First-principles data

| formula | method | remark | log10 k_des (s⁻¹) at 200 °C | log10 k_des (s⁻¹) at 300 °C | log10 k_des (s⁻¹) at 400 °C |
|---|---|---|---|---|---|
| adsorbed O2 on silicon-terminated MoSi2(10-11) (hexagonal polymorph) | detailed balance with unit sticking on rev-vdW-DF2 | this method missed its lab check on binding energies | -13.4 | -8.2 | -4.6 |